{"formula": "SrIn2I4", "sg": "C2/m, #12", "case": "tellurium-on-iodine substitution (3-fold site), sublattice concentration 1/20", "xc": "LDA", "remark": "doubtful: the moment doesn't fit the electron count, so bands are partly filled on this k-mesh", "net spin moment of the cell [μB]": 0.744, "largest spin moment on one atom [μB]": 0.127}
{"formula": "Sc2AuAg3", "sg": "P4mm", "case": "In substituting for Au, 1 in 4", "xc": "r²SCAN+SOC", "density of states within about 0.4 eV of the Fermi level [states/eV per atom]": 0.309}
{"formula": "Ge4SSe3", "sg": "Cmc2_1, #36", "case": "two-dimensional crystal, 2-layer slab", "xc": "rev-vdW-DF2", "hole mass (harmonic mean over directions) [m_e]": 0.280}
{"formula": "CsScMnBr6", "sg": "P312, #149", "xc": "CHGNet 0.3.0 (machine-learned potential)", "volume [Å³ per atom]": 38.8}
{"formula": "Au4Al(010) surface", "sg": "Cmmm, #65", "case": "film thickness 9.7 Å", "xc": "MS-B86bl", "density of states within about 0.2 eV of the Fermi level [states/eV per atom]": 0.324}
{"formula": "Sr2LaInTe4", "sg": "P2/m", "case": "neutral Sr vacancy (site 1 of 2), 32-atom cell", "xc": "r²SCAN", "mean outward shift of the defect site's first shell of neighbours [Å]": 0.152, "largest shift of a host atom [Å]": 0.233}
{"formula": "Y3Pd12Bi", "sg": "P4/mmm, #123", "case": "neutral palladium vacancy (site 5 of 5), 32 atoms per supercell, pure elements as reference", "xc": "r²SCAN", "formation energy [eV]": 1.21}
{"formula": "ScIn3Al4N8", "sg": "P3m1, #156", "case": "cadmium-on-aluminum substitution (site 2 of 4), with 8.33% cadmium", "xc": "HSE06", "computed widest gap near the Fermi level [eV]": 1.744, "computed gap between filled and empty levels [eV]": 0.000}
{"formula": "Pt2Co3NiCu2Ru8", "sg": "I4mm, #107", "xc": "PBEsol", "net magnetic moment [μB per atom]": 0.23}
{"formula": "Be2CuGaSe4", "sg": "I-42m", "xc": "PET-OMAD-S (machine-learned potential)", "elastic constant C44 [GPa]": 52.91, "Poisson's ratio (Hill average)": 0.271, "longitudinal speed of sound in a polycrystal [km/s]": 4.940, "transverse speed of sound in a polycrystal [km/s]": 2.771, "elastic Debye temperature [K]": 343.6}
{"formula": "La3Rh9B2Ge", "sg": "P-3m1, #164", "xc": "PBEsol", "elastic constant C33 [GPa]": 183.1, "elastic constant C44 [GPa]": 75.76, "Poisson's ratio (Hill average)": 0.404}
{"formula": "Sc6Te2Se(010) surface", "sg": "C2/m, #12", "case": "film thickness 7.6 Å", "xc": "r²SCAN+SOC", "work function [eV]": 3.07}
{"formula": "Mg3Cd5Te8", "sg": "Pm", "case": "neutral Mg vacancy (site 3 of 3), 32-atom cell", "xc": "HSE06", "computed widest gap near the Fermi level [eV]": 1.153, "computed gap between filled and empty levels [eV]": 0.422, "net spin moment of the cell [μB]": 2, "largest spin moment on one atom [μB]": 0.400}
{"formula": "Sc8Hf2Zr", "sg": "P-1, #2", "xc": "SOGGA11", "density of states within about 0.4 eV of the Fermi level [states/eV per atom]": 1.584}
{"formula": "ilmenite CdSnO3", "sg": "R-3", "case": "neutral Cd vacancy, 40-atom cell", "xc": "AM05", "net spin moment of the cell [μB]": 2, "largest spin moment on one atom [μB]": 0.152}
{"formula": "W3MoS6Te2", "sg": "P-6m2", "case": "neutral Mo-on-Te antisite, 36-atom cell, from the pure elements", "xc": "rev-vdW-DF2", "formation energy [eV]": 2.70}